Computed values

non-crystalline (ZrO<sub>2</sub>)<sub>0.51</sub>(PbO)<sub>0.29</sub>(TiO<sub>2</sub>)<sub>0.2</sub>; r2SCAN with HSE06's shift (remark: a learned potential made the glass); calculated optical band gap E<sub>g</sub> from the Tauc plot: 3.89 eV; RI at 633 nm: 2.248
amorphous Sb32Ga20Ge10Te38; r2SCAN with HSE06's shift (remark: a learned potential made the glass; this method failed a lab check: Tauc gap, between like materials); calculated optical band gap E<sub>g</sub> from the Tauc plot: 0.508 eV